Calculated properties

| Formula | Case | Method | Remark | Result |
|---|---|---|---|---|
| hydroxylated monoclinic HfO2(-111), with 2.3 terminal OH and 2.3 bridging OH per nm² | reaction MoCl5 → MoCl4* + Cl*, 1.31 nm² cell | ωB97M-V//r2SCAN+rVV10 | not checked against measurements; other bonds change too | reaction energy from the separated reactants to the adsorbed products -4.13 eV |
| Mo(110)-(2×1)-O (0.5 ML, threefold hollow sites) | reaction [C4H9S]* + Ru(tmm)(CO)3 → [C4H9S]Ru(tmm)(CO)2* + CO (Ru(tmm)(CO)3 = tricarbonyl(trimethylenemethane)ruthenium) at a full inhibitor layer of butanethiol (bound by BuSH → C4H9S* + ½ H2; 5.0 per nm²), less one molecule per cell,, lateral cell area: 1.82 nm² | rev-vdW-DF2//r2SCAN+rVV10 | not checked against measurements; the reference layer relaxed to a lower form | reaction energy from the separated reactants to the adsorbed products 1.57 eV; energy of the separated products relative to the separated reactants 1.41 eV |
| amorphous SiO2 surface with an OH density of 4.1 nm⁻² | reaction O-[C3H9Si]* + Cu(dmap)2 → O-Cu(dmap)* + [C3H9Si]dmap (Cu(dmap)2 = bis(1-dimethylamino-2-propoxo)copper) at a full inhibitor layer of (dimethylamino)trimethylsilane (bound by SiMe3(NMe2) + H* → SiC3H9* + C2H7N; 2.8 per nm²), lateral cell area: 1.45 nm² | HSE06-D3(BJ)//r2SCAN+rVV10 | not checked against measurements; one patch of a glass that a learned potential made; the slab has a lower form | reaction energy from the separated reactants to the adsorbed products -0.02 eV; energy of the separated products relative to the separated reactants 0.02 eV |
| bare W(110) | reaction Ta(NtBu)(NMe2)3 → C10H26N4Ta* + H* (by C-H scission; Ta(NtBu)(NMe2)3 = (tert-butylimido)tris(dimethylamido)tantalum) at a full inhibitor layer of aniline (bound by aniline → C6H6N* + ½ H2; 2.7 per nm²), 1.48 nm² cell | rev-vdW-DF2//r2SCAN+rVV10 | not checked against measurements; a product has no bond to the surface, and might desorb; the inhibitors move aside, over an unknown barrier | reaction energy from the separated reactants to the adsorbed products -0.08 eV |
| clean (100) surface of TiN | reaction Mn(iPr-amd)2 → Mn(iPr-amd)* + iPr-amd* (Mn(iPr-amd)2 = bis(N,N'-diisopropylacetamidinato)manganese), lateral cell area: 1.78 nm² | optB88-vdW//r2SCAN+rVV10 | not checked against measurements | reaction energy from the separated reactants to the adsorbed products -2.95 eV |
| bare Cu(100) | reaction Ru(EtCp)2 → C14H17Ru* + H* (by C-H scission; Ru(EtCp)2 = bis(ethylcyclopentadienyl)ruthenium), 1.01 nm² cell | RPBE//r2SCAN+rVV10 | not checked against measurements | reaction energy from the separated reactants to the adsorbed products 1.51 eV |
| bare Ru(0001) surface | reaction RuO4 → RuO4* (between the inhibitors) at a full inhibitor layer of 1-octanethiol (bound by OctSH → C8H17S* + ½ H2; 5.7 per nm²), lateral cell area: 1.57 nm² | rev-vdW-DF2//r2SCAN+rVV10 | not checked against measurements; the inhibitors move aside, over an unknown barrier | reaction energy from the separated reactants to the adsorbed products -1.76 eV |
| amorphous Si3N4 with 4.3 NH2 and 4.3 NH per nm², carrying the product of RuCpEt(CO)2 → RuC9H10O2* (with new covalent bonds) | reaction Ru(C5H5)Et(CO)2* + H2 → RuH(C5H5)(CO)2* + C2H6, lateral cell area: 1.16 nm² | r2SCAN+rVV10 | not checked against measurements; its edge-sharing tetrahedra may be unusually reactive; one patch of a glass that a learned potential made; the reference surface relaxed to a lower form; the slab has a lower form | reaction energy from the separated reactants to the adsorbed products 1.37 eV; energy of the separated products relative to the separated reactants 1.95 eV; E(separated products) − E(separated reactants), with the surface annealed -0.78 eV; energy of desorption of the volatile product 0.58 eV |